Simulation summary

We ran ωB97M-V//r²SCAN+rVV10 on the ligand transfer F* + HCOOH → HCOO* + HF, which hands HCOO to a top Zn atom (originally bonded to 5 F) on (110) ZnF2 (1.65 nm² cell) (remark: r2SCAN+rVV10 missed its lab check on barriers; the product has a lower form) and found that its effective barrier including desorption, defined as the largest rise from any state to a later state is 1.18 eV.
We ran r²SCAN+rVV10 on the reaction O-H* + O-Ta(NtBu)(NEt2)2* → (O)2Ta(NtBu)(NEt2)* + HNEt2 (later ligand exchange; following O-H* + Ta(NtBu)(NEt2)3 → O-Ta(NtBu)(NEt2)2* + HNEt2; the grafted Ta is bonded to two O and one OH of the surface) on hydroxylated monoclinic HfO2 (001) with a bridging OH density of 7.6 nm⁻² (1.06 nm² cell) (remark: this method missed its lab check on barriers; the path ends above the lowest product, and the step's own rise may be far lower) and found that its overall barrier for reaction and desorption, taken as the largest uphill energy difference from any earlier to any later state is 1.74 eV.
When the etch step (*C)2(*CH)CH + OH(g) → (*C)2(*CH)C• + H2O(g) (OH• taking H) on diamond(100)-(2×1), with one H on each dimer atom (1.01 nm² cell) is calculated with rev-vdW-DF2//r²SCAN+rVV10 (remark: r2SCAN+rVV10 missed its lab check on barriers; no saddle was found; semilocal DFT tends to lower or remove radicals' barriers; the barrier from the intact adsorbed state is unknown), the effective barrier including desorption, defined as the largest rise from any state to a later state is 0.35 eV.
When inward diffusion of Cl at the Al/Rh-terminated RhAl(110) surface (1.3 Cl atoms/nm², from its most stable site on the surface to that 2.15 to 4.3 Å deep) is calculated with rev-vdW-DF2 (remark: not checked against measurements; the saddle leads to a state with a displaced host atom), the overall ΔE‡ (no ZPE correction) is 8.09 eV and the ZPE correction to the activation energy is 0.01 eV.
When inward hopping of O at the Si termination of ZrSi2(021) (axes c < a < b, 1.6 O atoms/nm², from its most stable site on the surface to that up to 2.58 Å deep) is calculated with r²SCAN+rVV10 on rescaled rev-vdW-DF2 geometries (remark: not checked against measurements; a lower route may have been missed), the overall ΔE‡ (no ZPE correction) is 2.75 eV.
When the ligand transfer F* + SiFCl3 → Cl* + SiF2Cl2, which hands Cl to a top La atom (originally bonded to 9 F) on (0001) LaF3 (1.33 nm² cell) is calculated with rev-vdW-DF2//r²SCAN+rVV10 (remark: r2SCAN+rVV10 missed its lab check on barriers; a lower path may exist; a more strongly bound state lies off this path; other bonds change too), the effective barrier including desorption, defined as the largest rise from any state to a later state is 0.39 eV.
We ran RPBE//r²SCAN+rVV10 on the etch step *RuO2 + *Cl → RuO2Cl(g) (the Ru is an adatom, and takes Cl from the terrace) on Cl-covered Ru(10-10) (1.1 Cl atoms per nm² on the terrace) (0.92 nm² cell) (remark: not checked against measurements; its electronic state is in doubt; r2SCAN+rVV10's magnetism here may be an artefact; the open-shell product is less sure) and found that its effective barrier including desorption, defined as the largest rise from any state to a later state is 5.20 eV.
We ran rev-vdW-DF2//r²SCAN+rVV10 on the etch step *Zr + *OH + HF(g) + H2O(g) → *Zr-F + H2O(g) + H2O(g) (HF turning OH into H2O, with H2O as the proton's relay) on hydroxyl-covered monoclinic ZrO2(001) bearing 7.5 μ-OH per nm² (1.07 nm² cell) (remark: not checked against measurements; a better way to the gas may need less; the barrier may be largely the molecule's release from another site) and found that its overall reaction barrier, taken as the greatest climb from any state to a later one on the energy profile including desorption is 1.55 eV.
When inward diffusion of B at the Si-terminated MnP-type RhSi(011) surface (axes b < a < c, 1.3 B atoms/nm², from its most stable site up to 2.15 Å deep to that 2.15 to 4.3 Å deep) is calculated with BEEF-vdW on rescaled rev-vdW-DF2 geometries (remark: not checked against measurements; metastable, as a structure with a displaced host atom lies lower), the overall ΔE‡ (no ZPE correction) is 1.36 eV.
When inward diffusion of B at the Mo/Si-terminated tetragonal MoSi2(110) surface (1.9 B atoms/nm², from its most stable site on the surface to that up to 2.15 Å deep) is calculated with rev-vdW-DF2 (remark: not checked against measurements; the highest saddle may be that of a move along the surface; the saddle leads to a state with a displaced host atom), the overall ΔE‡ (no ZPE correction) is 0.21 eV, the ZPE correction to the activation energy is -0.02 eV and the kinetic prefactor (300 °C) is 7.5e+12 s⁻¹.
We ran r²SCAN+rVV10 on rescaled rev-vdW-DF2 geometries on subsurface N migration toward the (100) surface of Rh (the most weakly bound atom of an adsorbed layer of 10.4 N atoms/nm² (6 per cell), with the others left on the surface, from its most stable site 2.15 to 4.3 Å deep to that up to 2.15 Å deep) (remark: not checked against measurements; a whole plane shifted sideways, so it may depend on the slab's size) and found that its overall ΔE‡ (no ZPE correction) is 0.71 eV.
We ran HSE06-D3(BJ)//r²SCAN+rVV10 on the etch step *In + *OH + HF(g) → *In-F + H2O(g) (HF turning OH into H2O) on hydroxylated c-In2O3(111) (bixbyite) with 3.4 bridging OH per nm² (1.78 nm² cell) (remark: not checked against measurements; a higher saddle may lie on the way; includes a rearrangement after desorption; no saddle was found; the barrier from the intact adsorbed state is unknown) and found that its overall reaction barrier, taken as the greatest climb from any state to a later one on the energy profile including desorption is 0.86 eV.